Computed values

r2SCAN+U run on LaTb3Cr4O12 [Pm, #6] finished: formation enthalpy = -3.22 eV atom⁻¹
r²SCAN run on Sr2AgAl3Ge4 [P-4m2, #115] finished: formation enthalpy = -0.36 eV atom⁻¹
r²SCAN run on LaYZnIn [F-43m] finished: formation enthalpy = -0.48 eV atom⁻¹
r²SCAN run on Ca5Pt2Ge [I4/mcm, #140] finished: formation enthalpy = -0.83 eV atom⁻¹
r²SCAN run on SrGe [Pnma, #62] finished: formation enthalpy = -0.71 eV atom⁻¹
r²SCAN run on Sr3P3O10Cl [Pnma, #62] finished: formation enthalpy = -2.93 eV atom⁻¹
r²SCAN run on InAl [P21/m] finished: formation enthalpy = 0.11 eV atom⁻¹
r²SCAN run on YAgSeS [R-3m] finished: formation enthalpy = -1.46 eV atom⁻¹